compound	symmetry	case	theory	remark	result
O12V6W	R-3, #148	-	r2SCAN meta-GGA	-	mean density of states in a window of roughly ±0.4 eV centred on EF 0.297 states/eV per atom; electron spin polarization in an energy window around EF 99.84 %; highest spin moment of any atom 1.603 μB
Al5Ni3Pt2	P4/mmm, #123	-	BEEF-vdW	-	mean density of states in a window of roughly ±0.2 eV centred on EF 0.382 states/eV per atom
Cu3Pt4W	C2/m, #12	neutral copper antisite on the platinum site, 32-atom supercell, elemental reference states	HSE06 hybrid DFT	doubtful: it includes the strain energy of another functional's geometry	defect formation energy 0.94 eV
Ba8Pt3S	R-3m, #166	-	DFT (PBEsol)	-	mean density of states in a window of roughly ±0.4 eV centred on EF 0.728 states/eV per atom; GH 6.41 GPa; Young's modulus (Voigt–Reuss–Hill average) 16.92 GPa; elastic constant C11 34.59 GPa; elastic constant C12 13.20 GPa; elastic constant C13 8.36 GPa